Computed values

Task: estimate the r2SCAN+U result for Fe2Ti2O7 in C2/c.
Answer: site magnetic moment (max.) 3.89 μB, saturation magnetization 0.00 T and energy of the lowest non-ferromagnetic order relative to the ferromagnetic state -52.2 meV per magnetic atom

Task: estimate the derived from r2SCAN and from the RPA on formation and cohesion (on r2SCAN's orbitals) result for SrPtAs in P6_3/mmc, No. 194.
Answer: absolute difference between the RPA and DFT formation energies 0.08 eV/atom

Q: What does r2SCAN+rVV10 give for CuNbO3(CO2) in P2_1, No. 4?
A: The mean atomic volume is 13.9 Å³/atom.

Task: estimate the r2SCAN+U result for CsFe2O4 in P6_322, No. 182.
Answer: compression modulus 46 GPa

Q: What does r2SCAN give for Co2NbSi in P2_1/m, No. 11?
A: The calculated band gap Eg is 0.00 eV.

Task: estimate the r2SCAN result for Zr3Nb4N8 in Cm, No. 8.
Answer: compression modulus 263 GPa

Task: estimate the r2SCAN result for ZrNbMoN5 in Pnma.
Answer: calculated min. direct gap 1.28 eV

Task: estimate the r2SCAN result for NbMn2C2 in R-3m, No. 166.
Answer: calculated density 6.92 g/cm^3, energy relative to the most stable decomposition products 71 meV per atom, cohesive energy of the solid 5.86 eV/atom and N(EF) 0.26 per eV per atom

Task: estimate the r2SCAN+rVV10 result for Co3In3P4 in P2_1/m, No. 11.
Answer: calculated density 6.47 g/cm^3, energy relative to the most stable decomposition products 117 meV per atom, cohesive energy of the solid 3.98 eV/atom and N(EF) 0.41 per eV per atom

Task: estimate the r2SCAN+U result for Cs12Ba6MnMo11O48 in P1, No. 1.
Answer: calculated density 4.64 g/cm^3 and energy relative to the most stable decomposition products 5 meV per atom

Q: What does r2SCAN give for Ba2PF in R-3m, No. 166?
A: The formation energy is -2.25 eV/atom.

Task: estimate the r2SCAN result for Ba3ScRhBi4 in Cm.
Answer: calculated band gap Eg 0.00 eV